crystal & case & functional & remark & 0 K thermochemical limit for the reaction [eV] \\
\hline
the gas-phase dissociative electron attachment e⁻ + ReO2F2 → ReOF2 + O⁻ & - & r2SCAN-D4//ωB97X-D3(BJ) & not checked against measurements & 4.58 \\
reaction Ru(CO)3(NH3)(g) + e⁻ → Ru(CO)2(NH3)⁻(g) + CO(g) & - & B2GP-PLYP-D3(BJ)//ωB97X-D3(BJ) & not checked against measurements & 1.09 \\
dissociative electron attachment to gas-phase SiCl3(OH) yielding SiCl2(OH)⁻ + Cl & - & r2SCAN-D4//ωB97X-D3(BJ) & not checked against measurements & 2.34 \\
gas-phase dissociative ionization e⁻ + MoCp2Br → MoCp2 + Br⁺ + 2 e⁻ & - & B2GP-PLYP-D3(BJ)//ωB97X-D3(BJ) & not checked against measurements & 14.82 \\
e + HfHF → F + HfH+ + 2e (dissociative ionization, gas phase) & - & B2GP-PLYP-D3(BJ)//ωB97X-D3(BJ) & not checked against measurements & 13.52 \\
gas-phase dissociative ionization e⁻ + SiMe2Br → SiMeBr + CH3⁺ + 2 e⁻ & - & PBE0-D3(BJ)//ωB97X-D3(BJ) & not checked against measurements & 12.52 \\
gas-phase dissociative electron attachment e⁻ + VO(OiPr)2 → VO(OiPr)⁻ + OiPr & - & ωB97M-V//ωB97X-D3(BJ) & not checked against measurements & 2.97 \\
the gas-phase dissociative electron attachment e⁻ + nBu → CH3CH2CH2CH⁻ + H & parent molecule: butyl radical & r2SCAN-D4//ωB97X-D3(BJ) & not checked against measurements & 4.02 \\
S⁻ production by DEA to gas-phase MoOS with MoO as the neutral fragment & - & CCSD(T)//ωB97X-D3(BJ) & not checked against measurements; some of this molecule's thresholds have a large triples correction & 2.79 \\
gas-phase dissociative electron attachment e⁻ + c-C4F7 → C4F6⁻ (SMILES FC1(F)[C]C(F)(F)C1(F)F) + F & parent molecule: heptafluorocyclobutyl radical & PBE0-D3(BJ)//ωB97X-D3(BJ) & not checked against measurements & 2.32 \\
polar dissociation SnH2I + e⁻ → I⁻ + SnH2⁺ (weakly associated fragments) + e⁻ in the gas phase & - & ωB97M-V//ωB97X-D3(BJ) & not checked against measurements & 6.43 \\
polar dissociation of an isolated Mo(NH2)3 molecule to Mo(NH2)2⁺ and NH2⁻ by electron impact & - & PBE0-D3(BJ)//ωB97X-D3(BJ) & not checked against measurements & 9.80 \\
I⁻ production by DEA to gas-phase BBr2I with BBr2 as the neutral fragment & - & PBE0-D3(BJ)//ωB97X-D3(BJ) & not checked against measurements & 0.41 \\
dissociative electron attachment to gas-phase SiH(OH)3 yielding Si(OH)3⁻ + H & - & ωB97M-V//ωB97X-D3(BJ) & not checked against measurements & 2.71 \\
gas-phase OH⁺ formation via e⁻ + Lu(OH)2 → Lu(OH) + OH⁺ + 2e⁻ & - & ωB97M-V//ωB97X-D3(BJ) & not checked against measurements & 17.34 \\
F⁻ production by DEA to gas-phase SeHF with SeH as the neutral fragment & - & CCSD(T)//ωB97X-D3(BJ) & not checked against measurements & -0.07 \\